DFT results

We ran r²SCAN+rVV10 on a (110) slab of Ba<sub>3</sub>InSe<sub>4</sub>Cl (I4/mcm, tetragonal) (top layer half a plane of Ba<sub>2</sub>Cl<sub>2</sub>, then 2 Se, from the bulk band edges) and found that its ionization energy is 5.4 eV.
When O<sub>i</sub> in magnesium orthovanadate (Mg<sub>3</sub>V<sub>2</sub>O<sub>8</sub>) (R-3m, rhombohedral) is calculated with hybrid DFT (HSE06) (remark: further charges may be stable), the transition level above valence band (+2/+1) is 0.84 eV, the transition level below conduction band (+2/+1) is 4.14 eV, the transition level above valence band (+1/0) is 1.61 eV, the transition level below conduction band (+1/0) is 3.36 eV, the transition level above valence band (0/-2) is 3.87 eV and the transition level below conduction band (0/-2) is 1.11 eV.
When a (001) slab of SrPtIn<sub>2</sub> (Cmcm, orthorhombic) (top layer In, then SrPt) is calculated with DFT (r2SCAN), the outer atoms move out from slab middle (In) is -0.06 Å.
We ran hybrid DFT (HSE06) on a (100) slab of Cs<sub>4</sub>Re<sub>6</sub>(CN)<sub>4</sub>S<sub>9</sub> (P-1, triclinic) (top layer 2 N, then 2 Cs, from the bulk band edges) and found that its ionization energy is 4.8 eV.
When the (001) surface of NaAlGe (P4/nmm) (ending in Na over Ge) is calculated with DFT (r2SCAN), the outer atoms move out from slab middle (Na) is -0.06 Å.
We ran r²SCAN+U on a (103) slab of K<sub>2</sub>Mn(SO<sub>4</sub>)<sub>2</sub>·2H<sub>2</sub>O (P-1, triclinic) (top layer O<sub>4</sub>H, then OH) and found that its outer atoms move out from slab middle (H) is 0.58 Å.
We ran r²SCAN with HSE06 band edges on P on S's site in ErCuS2 (Pnma) (site 4c at 0.46 0.25 0.74, in the growth that favours it most) and found that its formation energy with Fermi level at valence band top (charge -1) is 2.33 eV.
When K<sub>Dy</sub> in KDyS<sub>2</sub> (R-3m, rhombohedral) is calculated with r²SCAN+rVV10 with HSE06 band edges (remark: further charges may be stable), the unpaired electrons outside 4f shells (charge -1) is 1 and the unpaired electrons outside 4f shells (charge -2) is 0.00.
When the (111) surface of Au2PdIn (P4/mmm) (ending in Au2PdIn over Au2PdIn) is calculated with DFT (r2SCAN), the work function is 4.7 eV.
When V<sub>Hg</sub> in HgCdTe<sub>2</sub> (Pmn2<sub>1</sub>, orthorhombic) (in the growth that favours it most) is calculated with r²SCAN+rVV10 with HSE06 band edges, the formation energy with Fermi level at valence band top (charge +2) is 1.58 eV, the formation energy with Fermi level at valence band top (charge +1) is 2.24 eV, the formation energy with Fermi level at valence band top (charge 0) is 1.28 eV and the formation energy with Fermi level at valence band top (charge -2) is 1.80 eV.
When a (001) slab of GaAlP<sub>2</sub> (P-4m2, tetragonal) (top layer half a plane of Ga, then P, from the bulk band edges) is calculated with hybrid DFT (HSE06), the ionization energy is 5.6 eV.
We ran hybrid DFT (HSE06) on Mg<sub>Al</sub> in cordierite (Mg<sub>2</sub>Al<sub>4</sub>Si<sub>5</sub>O<sub>18</sub>) (site 8k at 0.25 0.25 0.25) (remark: further charges may be stable) and found that its transition level above valence band (0/-1) is 0.93 eV and its transition level below conduction band (0/-1) is 5.79 eV.